Calculated properties

According to r2SCAN+rVV10, one H2 molecule on free-standing graphene with a trivacancy (in the physisorbed state) (remark: the molecule can also react with the sheet) has a distance of its centre of mass from the sheet's mid-plane of 2.75 Å, a lateral distance of its centre of mass from the defect's centre of 0.12 Å, an acute angle between the molecule's axis and the sheet's normal of 4 degrees, a Bader charge of the molecule of 0.00 e, a shortest distance from the molecule's H to the sheet's C of 2.82 Å and a H-H bond length in the molecule of 0.744 Å.